DFT results

We ran r²SCAN on Mg₂Sn₉O₁₃ (space group C2/m, #12) and found that its states at the Fermi level per eV per atom of its element (Sn 5s) is 0.025, its states at the Fermi level per eV per atom of its element (Sn 5p) is 0.072 and its states at the Fermi level per eV per atom of its element (O 2p) is 0.012. We ran r²SCAN on stibiopalladinite (Pd₅Sb₂) and found that its states at the Fermi level per eV per atom of its element (Pd 4d) is 0.22, its states at the Fermi level per eV per atom of its element (Sb 5s) is 0.060 and its states at the Fermi level per eV per atom of its element (Sb 5p) is 0.38. When La₄GaNTe (space group Cmcm, #63) is calculated with r2SCAN+rVV10, the states at the Fermi level per eV per atom of its element (Te 5p) is 0.067. When CuIn2AsS2 (space group I-4m2) is calculated with r²SCAN, the states at the Fermi level per eV per atom of its element (Cu 3d) is 0.012, the states at the Fermi level per eV per atom of its element (In 5s) is 0.00, the states at the Fermi level per eV per atom of its element (In 5p) is 0.00, the states at the Fermi level per eV per atom of its element (As 4s) is 0.00, the states at the Fermi level per eV per atom of its element (As 4p) is 0.003 and the states at the Fermi level per eV per atom of its element (S 3p) is 0.004. When MgIn₃Sn₄ (space group P4/mmm, #123) is calculated with r²SCAN, the states at the Fermi level per eV per atom of its element (In 5s) is 0.15, the states at the Fermi level per eV per atom of its element (In 5p) is 0.22, the states at the Fermi level per eV per atom of its element (Sn 5s) is 0.073 and the states at the Fermi level per eV per atom of its element (Sn 5p) is 0.47. We ran r2SCAN+U on K3Ag2PuBr9 (space group C2/m) and found that its states at the Fermi level per eV per atom of its element (Ag 4d) is 0.41, its states at the Fermi level per eV per atom of its element (Pu 6d) is 0.027, its states at the Fermi level per eV per atom of its element (Pu 5f) is 2.82 and its states at the Fermi level per eV per atom of its element (Br 4p) is 0.23. We ran r²SCAN on Sr₃Pd₄Al₄ (space group Immm, #71) and found that its states at the Fermi level per eV per atom of its element (Sr 4d) is 0.30, its states at the Fermi level per eV per atom of its element (Pd 4d) is 0.13 and its states at the Fermi level per eV per atom of its element (Al 3p) is 0.52. We ran r²SCAN on Ni₈Pt₃Ga (space group Cm, #8) and found that its states at the Fermi level per eV per atom of its element (Ni 3d) is 0.94, its states at the Fermi level per eV per atom of its element (Pt 5d) is 0.43, its states at the Fermi level per eV per atom of its element (Ga 4s) is 0.058 and its states at the Fermi level per eV per atom of its element (Ga 4p) is 0.18. We ran r2SCAN+rVV10 on Sc5SbTe4 (space group Immm) and found that its states at the Fermi level per eV per atom of its element (Sc 3d) is 1.14, its states at the Fermi level per eV per atom of its element (Sb 5s) is 0.005, its states at the Fermi level per eV per atom of its element (Sb 5p) is 0.081, its states at the Fermi level per eV per atom of its element (Te 5s) is 0.006 and its states at the Fermi level per eV per atom of its element (Te 5p) is 0.066. When Nb2NiSe5 (space group Cmcm) is calculated with r2SCAN+rVV10, the states at the Fermi level per eV per atom of its element (Ni 3d) is 0.27, the states at the Fermi level per eV per atom of its element (Nb 4d) is 0.39 and the states at the Fermi level per eV per atom of its element (Se 4p) is 0.10. When Rh₄Ir₄Pt₅ (space group I4/m, #87) is calculated with r²SCAN, the states at the Fermi level per eV per atom of its element (Rh 4d) is 1.48, the states at the Fermi level per eV per atom of its element (Ir 5d) is 1.08 and the states at the Fermi level per eV per atom of its element (Pt 5d) is 1.03. We ran r²SCAN on KB₆ (potassium hexaboride) (space group Pm-3m, #221) and found that its states at the Fermi level per eV per atom of its element (B 2p) is 0.19.